Simulation summary

r2SCAN+rVV10 run on hydroxylated α-Al₂O₃(0001), with 15.3 bridging OH per nm², reaction O-H* + AlH3(NMe3) → O-AlH2(NMe3)* + H2 (first ligand exchange), 1.37 nm² cell finished: ZPVE correction to ΔE‡ referenced to the adsorbed reactants = -0.09 eV, zero-point energy of the transition state relative to that of the isolated reactants = -0.04 eV, vibrational zero-point contribution to the adsorption energy ΔE_ads in the pre-reaction complex = 0.04 eV, ΔE_ZPE of reaction, separated products minus separated reactants = -0.17 eV
ωB97M-V with measured sublimation enthalpies and rev-vdW-DF2's formation energy of the solid run on reaction 5 Ti(CH3)2Cp2(g) + 3 SiH3CH3(g) → Ti5Si3(s) + 10 CpH(g) + 13/2 C2H4(g) + 6 H2(g) (remark: this method missed its lab check) finished: heat of reaction at 298 K (ΔH) = 7.56 eV
r²SCAN run on baddeleyite-type hafnium oxide, N in an interstitial position paired with Ti substituting for Hf, net spin 0 μB at charge +3 and 1 μB at charge +2, in a metastable form at charge +2 (remark: it has rearranged away from the named sites; from an extrapolated curve; such barriers missed their lab check, and real ones can be far lower) finished: classical electron-capture energy barrier from the crossing of the configuration-coordinate curves, initial charge +3 = 0.26 eV
a mean-field microkinetic model on r2SCAN+rVV10//rev-vdW-DF2 (worse than guessing on published processes) run on Pt deposition on an Pt(111) substrate by thermal ALD with sequential exposures to Pt(CH₃)₂(CO)₂ and then N₂O, doses: 10 Pa for 2 s then 100 Pa for 10 s, with 5 s purges (remark: this model missed its lab check; the model has no sink for the precursor's carbon, so any that stays limits growth; saturation is unsure, as dense layers rebuild the surface; self-limited growth, with solid C favoured) finished: net growth per cycle of platinum at a deposition temperature of 300 °C = 6.5 atoms/nm², net growth per cycle of platinum at a deposition temperature of 400 °C = 5.5 atoms/nm²
ωB97X-D3(BJ) run on gaseous Zr(NMe2)3(SMe), name: tris(dimethylamido)(methanethiolato)zirconium finished: shortest centre–ligand Zr–N bond distance = 2.017 Å, longest Zr(center)–N(ligand) distance = 2.028 Å, Zr–S interatomic distance = 2.484 Å, min ∠N-Zr-N = 109 deg, largest ∠N–Zr–N = 112 deg, minimum bond angle θ(N–Zr–S) = 107 deg
r²SCAN run on silica [P4₁2₁2, tetragonal], α-cristobalite structure, in shear on (011) along [100], other stresses relaxed finished: length of the most stretched Si–O bond at 38.5% shear strain = 1.648 Å, length of the most stretched Si–O bond at 42% shear strain = 1.652 Å, length of the most stretched Si–O bond at 45.5% shear strain = 1.658 Å, length of the most stretched Si–O bond at 47.2% shear strain = 1.661 Å
ωB97M-V//r2SCAN+rVV10 run on bulk InF3 [R-3c], etch reaction InF3(s) + 3 Hacnac(g) → In(acnac)3(g) + 3 HF(g) (acnac = 4-iminopent-2-en-2-olate) (remark: only r2SCAN+rVV10 has a lab check's verdict) finished: overall reaction energy, normalised to the number of atoms removed = 2.20 eV
rev-vdW-DF2 run on CH₃I* → CH₃* + I* on Si-terminated HfSi(210) (b < c < a) (remark: not checked against measurements) finished: Δ_rE for separately adsorbed species = -0.99 eV
r2SCAN on HSE06 geometries run on wurtzite AlN [P63mc], Li on Al's site next to Ti on Al's site, charge 0, spin 1/2, about Cs symmetry, nucleus: N with 4 Al at 1.89 to 1.91 Å, 2.88 Å from the atom with the most spin, mean of 2 alike finished: quadrupolar coupling constant C_Q for nitrogen-14 = 0.21 MHz, net spin within the atom's Voronoi cell = 0.046 electrons
harmonic transition-state theory on r2SCAN+rVV10//rev-vdW-DF2 run on dissociation of adsorbed NH₃ into adsorbed NH₂ and H on CH₂CHCH₂-precovered Ru(0001) (2.9 CH₂CHCH₂ per nm²), 1.02 nm² cell (remark: the same calculation in rev-vdW-DF2 missed its lab check on clean surfaces' barriers) finished: base-10 logarithm of the forward reaction rate constant in s⁻¹ at 200 °C = 5.3, base-10 logarithm of the forward reaction rate constant in s⁻¹ at 300 °C = 6.7, base-10 logarithm of the forward reaction rate constant in s⁻¹ at 400 °C = 7.8, log10 k_b (s⁻¹ per site, unit coverages) at 300 °C = 0.2
r²SCAN run on Si vacancy defect near the (111) Si/SiO₂ interface, 7.8 Å into the Si from interface 2, at a site bonded to 4 Si, Fermi level at the VBM of Si, against Si (remark: one site in one model; not checked against measurements) finished: defect formation energy in charge state +2 = 4.34 eV, defect formation energy in charge state +1 = 4.06 eV, defect formation energy in charge state -2 = 5.29 eV
harmonic transition-state theory on optB88-vdW//rev-vdW-DF2 run on Al–(Me-amd) bond cleavage in Al(Me-amd)(CH₃)₂* on Al-terminated NiAl(100), giving Al(CH₃)₂* + Me-amd*, Me-amd: N,N'-dimethylacetamidinate (remark: the same calculation in rev-vdW-DF2 missed its lab check on barriers; the barrier may be far too high, as the path may not begin at the reactant's lowest pose) finished: base-10 logarithm of the forward reaction rate constant in s⁻¹ at 200 °C = 6.4, base-10 logarithm of the forward reaction rate constant in s⁻¹ at 300 °C = 7.8, base-10 logarithm of the forward reaction rate constant in s⁻¹ at 400 °C = 8.7, log10 k_b (s⁻¹ per site, unit coverages) at 300 °C = 7.2, reactive sticking coefficient at 300 °C (log10) = 0.0